{"formula": "the gas-phase dissociative ionization e⁻ + FeCl(CO)3 → FeCl(CO)2⁺ + CO + 2 e⁻", "xc": "PBE0-D3(BJ)//ωB97X-D3(BJ)", "remark": "not checked against measurements; a ground state's spin is unsure", "thermochemical threshold at 0 K [eV]": 8.61}